Calculated properties

DFT (LDA) run on MnInF3 in No. 2 (remark: not the ground state) finished: maximum local spin moment = 4.855 μ_B